Task: estimate the DFT (r2SCAN) result for melt-quenched amorphous Ti27.6Nb4.9O67.5 (remark: a learned potential made the glass).
Answer: static dielectric constant 31.1

Task: estimate the r2SCAN with HSE06's shift result for melt-quenched amorphous silver-silicon-sulfur (8 at.% Ag, 29 at.% Si and 63 at.% S) (remark: a learned potential made the glass; this method failed a lab check: Tauc gap, between like materials).
Answer: computed Tauc gap 3.00 eV